Simulation summary

According to DFT-HSE06, a native Si interstitial in Si-I (charge -1, spin 1/2, about C2v symmetry, nucleus: Si with 4 Si at 2.35 to 2.37 Å, 5.25 Å from the atom with the most spin, mean of 4 alike) (remark: probably depends on the cell's size; sensitive to the k-mesh; rough, as it's sensitive to the k-mesh; the isotropic part lacks core polarization) has an isotropic ²⁹Si hyperfine parameter A_iso of -5.22 MHz and a b(²⁹Si) (A∥ = a + 2b) of -1.48 MHz.
At the PBE0-D3(BJ)/SMD//B3LYP-D4 with no outer waters level, the aqueous conversion of [TiO(C4H2O4)(H2O)3] (distorted octahedral, singlet, ligand bound by 2 carboxyl O) to [TiO(C4H3O4)(OH)(H2O)3] (octahedral, singlet, ligand bound by 1 carboxyl O, protonated at carboxyl O) (balanced by liquid water; ligand, in any protonation state: maleate) (remark: not checked against measurements) shows a standard Gibbs energy change at 25 °C of 8.1 kJ mol⁻¹.